Simulation summary

Calculations on cadmium tin phosphide in P-4m2 with MS-PBEl yield a V/N of 25.9 Å3/atom.
With vdW-DF, we obtain for antifluorite lithium sulfide a calculated Eg (direct) of 4.703 eV.
With hybrid DFT (HSE06), we obtain for Mg4ZnSTe2Se2 in P1 a V/N of 27.4 Å3/atom.
With HSE06+D3(BJ), we obtain for Ge substituting for Bi (site 3 of 4) in Bi4Sb2S2Te7 in P1 (1 in 8) (remark: doubtful: the k-mesh, or the interpolation on it, may be too coarse) a calculated largest gap near EF of 0.506 eV.